{"formula": "β-gallium oxide", "sg": "#12", "case": "Co_Ga, on Ga bonded to 6 O at 2.00 Å on average, magnetization 2 μB per cell at charge 0 and 3 μB per cell at charge -1, not the lowest-energy form at charge 0", "xc": "HISS", "remark": "a lower electronic state was found; the host also self-traps holes; from an extrapolated curve; such barriers missed their lab check, and real ones can be far lower", "E_b,p (classical, CC diagram, q = -1 before capture) [eV]": 0.35}